Simulation summary

RaIn4Se7 [Pc] was studied in r2SCAN, where its volume per atom equals 31.6 Å³/atom. Within r2SCAN, Lu3ScO6 [Ia-3] is found to have a ΔEf of -3.85 eV/atom.